Computed values

* C2/c ZnSiO3(110) on Fm-3m Rb2O(100): r2SCAN+rVV10 with HSE06 band edges valence offset (film less substrate) -4.35 eV, conduction offset (film less substrate) -1.55 eV
* monoclinic Bi2Se3O10 (100)/rhombohedral Ge4As2Te7 (0001): r2SCAN+rVV10 work of separation 0.175 J/m², shortest distance across 3.27 Å, interface dipole -0.00221 eV